First-principles data

At the PBEsol level, ZrAuAl$_{2}$ (P4/mmm, no. 123) shows a C$_{13}$ of 88.08 GPa, a C$_{33}$ of 193.5 GPa, a C$_{44}$ of 78.03 GPa, an intraband plasma frequency ω$_{p}$ (isotropic average) of 5.093 eV, a Drude plasma frequency for light polarized in the basal plane of 4.903 eV and a c-axis Drude plasma frequency of 5.454 eV.